First-principles data

compound	space group	system	method	remark	result	measured
amorphous Si3N4 with 4.3 NH2 and 4.3 NH per nm²	-	reaction FC6H4NH2 → C6H5FN* + H* (by N-H scission, opening one of the surface's Si-N bonds), 1.16 nm² cell	r²SCAN+rVV10	its edge-sharing tetrahedra may be unusually reactive; one patch of a glass that a learned potential made; the slab has a lower form	r(H–N) for the bond formed, product structure 1.01 Å; r(N–Si) for the bond formed, product structure 1.76 Å	-
4H-SiC	-	B interstitial migration, path: the lowest for long-range travel within one plane, charge +3	r²SCAN	a rival form or path lies close; not checked against measurements	minimum eigenvalue of ΔP_ij = P_ij(saddle) − ⟨P_ij(ground state)⟩, averaged over orientations, P being the elastic dipole tensor (positive for expansion) -1.0 eV; intermediate principal value of the saddle-point elastic dipole tensor relative to the orientation-averaged ground state (positive = expansive) 6.2 eV; largest principal value of the saddle-point elastic dipole tensor relative to the orientationally averaged ground-state dipole tensor (positive for lattice expansion) 11.2 eV	-
organosilicate glass (SiCOH) with two methyl groups to three Si (modelled as Si27C18O45H54)	-	reaction Si-O + HBr → Si-Br + H-O of one molecule with one Si-O bond, at one 1.63 Å bond picked for a low transition state, with the attacked Si bonded to 3 O and 1 C, and the leaving O to 2 Si at an angle of 140° to the bond	r²SCAN on r²SCAN+rVV10 geometries	barely checked against measurements; the glass is a bond-switching model; probably about 0.2 eV too low, to judge by coupled cluster on molecules	relative TS energy ΔE_TS (w.r.t. the gas-phase reactant and guest-free glass) 1.08 eV; activation barrier ΔE‡ referenced to the molecule's most stable precursor state at the bond 1.20 eV	-
Mo(110), with half a layer of O in threefold hollows (2×1)	-	reaction BuSH → SBu* + H* (by S-H scission, on the surface's metal atoms; BuSH = butanethiol), 1.12 nm² cell, gas at 10 Pa	transition-state theory on optB88-vdW//r²SCAN+rVV10	r2SCAN+rVV10 missed its lab check on sticking probabilities; assumes that the H is carried off; with estimated vibrations	log10 of the net turnover frequency in s⁻¹ at 150 °C, neglecting competing reactions 4.4; log10 of the net turnover frequency in s⁻¹ at 250 °C, neglecting competing reactions 4.4; log10 of the net turnover frequency in s⁻¹ at 350 °C, neglecting competing reactions 4.3; log10 of the net turnover frequency in s⁻¹ at 450 °C, neglecting competing reactions 4.3	-
AlCl3/α-Al2O3(0001) adsorption system, bare surface	-	adsorbed as the whole molecule, 0.73 per square nanometre	r²SCAN+rVV10	-	shortest bond length between an Cl atom of the adsorbate and an Al atom of the surface 2.25 Å; shortest bond length between an Al atom of the adsorbate and an O atom of the surface 1.88 Å; largest change in Al-Cl bond length on adsorption 0.322 Å	-
alpha-quartz SiO2	#154	C(Si)–As(Si) pair, charge 0, spin 1/2, about C1 symmetry, nucleus: As with 4 O at 1.73 to 1.90 Å, part of the defect and with the most spin	PBEsol on HSE06 geometries	this charge is never the stable one	⁷⁵As NQCC -77.3 MHz; Voronoi spin population of the atom 0.350 electrons	-
Al in place of Hf at the 180° domain wall on (010) in polar orthorhombic (Pca21) Hf0.5Zr0.5O2	-	with the tetragonal pattern reversed and the polar layers in register, which is locally Pbca, cations ordered in planes that alternate along c, at +1% biaxial strain across the polar axis, charge -1, defect at (0, 0, 0) of the non-polar parent's cell, one defect per 53 Å² of wall, wall moving with oxygen crossing the cation plane	r²SCAN on r²SCAN+rVV10 geometries	not checked against measurements	domain-wall motion barrier without the defect, for the same wall area 0.820 eV	-
gaseous Fe(OAc)2⁺	-	sextet, cation of: bis(acetato)iron	ωB97X-D3(BJ)	-	ZPE correction 2.810 eV	-
transition state for the gas-phase addition reaction MoO2I2 + SiH2Cl2 → MoO(SiH2ClO)ClI2	-	singlet PES	ωB97X-D3(BJ)	-	Si···Cl separation in the bond undergoing cleavage 2.35 Å; Mayer bond order of the scissile silicon–chlorine bond 0.58; interatomic distance R(Mo-Cl) of the incipient bond 2.46 Å; Mayer bond order of the forming Mo-Cl bond 0.68; interatomic distance R(Si-O) of the incipient bond 1.82 Å; Mayer bond order of the forming Si-O bond 0.68	-
interstitial H near the interface of amorphous SiO2 on amorphous InGaZnO4	-	1.9 Å into the amorphous InGaZnO4 from interface 2, bonded to 1 O at charge +1, bonded to 1 Zn at charge -1, Fermi level at the VBM of amorphous InGaZnO4, against H2 molecules	HSE06	one site in one model; the H stays a proton, with its electrons on the stack's own atoms; not checked against measurements	defect formation energy in charge state 0 1.02 eV	-
trigonal Ta2C	#164	-	r²SCAN+rVV10 on rescaled r²SCAN geometries	-	enthalpy of formation -0.72 eV/atom	Ta2C (cph metal sublattice): formation enthalpy -210 kJ/mol (298 K)
isolated system of two neutral beryllium atoms	-	lowest electronic state found, relative to the separated-atom limit	scalar-relativistic ωB97M-V	not checked against measurements	V(r = 0.05 Å) 3515.1 eV; V(r = 0.07 Å) 2279.9 eV; V(r = 0.1 Å) 1402.4 eV; V(r = 0.125 Å) 1019.1 eV; V(r = 0.15 Å) 776.7 eV; V(r = 0.2 Å) 490.9 eV	-